crystal  system  method  remark  result
6-layer stack of BN in Ab Ca Ab Ca Ab Bc stacking  stacking order: bottom → top, anions: uppercase  DFT (LDA)  not checked against measurements  mean electrostatic potential at layer 2's atoms minus layer 1's (from the bottom) -126.0 mV; mean electrostatic potential at layer 3's atoms minus layer 2's (from the bottom) 136.6 mV; mean electrostatic potential at layer 4's atoms minus layer 3's (from the bottom) -136.8 mV; mean electrostatic potential at layer 5's atoms minus layer 4's (from the bottom) 142.5 mV; mean electrostatic potential at layer 6's atoms minus layer 5's (from the bottom) 131.2 mV
a 3-layer stack of α-In2Se3-type In2S3 (fourfold side down) in AbBcA BaAcB AbBcA stacking  sites lettered from the bottom, anions in capitals  optB86b-vdW  not checked against measurements; rough, as the gap is nearly or fully closed  mean electrostatic potential at layer 2's atoms minus layer 1's (from the bottom) -758.4 mV; mean electrostatic potential at layer 3's atoms minus layer 2's (from the bottom) -731.3 mV
a 6-layer stack of WS2 in AbA CaC AbA CaC AbA BcB stacking  sites lettered from the bottom, anions in capitals  DFT (LDA)  not checked against measurements  mean electrostatic potential at layer 2's atoms minus layer 1's (from the bottom) 90.8 mV; mean electrostatic potential at layer 3's atoms minus layer 2's (from the bottom) -77.1 mV; mean electrostatic potential at layer 4's atoms minus layer 3's (from the bottom) 76.7 mV; mean electrostatic potential at layer 5's atoms minus layer 4's (from the bottom) -78.0 mV; mean electrostatic potential at layer 6's atoms minus layer 5's (from the bottom) -91.3 mV